Calculated properties

- α-cristobalite SiO2(101) with a surface NH2 density of 4.9 nm⁻², reaction N-H* + SiH3(NiPr2) → N-SiH3* + HNiPr2 (first ligand exchange), lateral cell size 1.63 nm²: r2SCAN+rVV10 (remark: the surface is metastable, as it has a lower form) highest occupied level of the slab relative to the vacuum level after the reaction and removal of any gaseous product -6.15 eV, slab LUMO energy relative to vacuum after the reaction step (any gaseous product removed) -0.67 eV, shift in the cell's dipole toward the vacuum after the step and purge of any gaseous product, referenced to the pre-step surface -0.23 e Å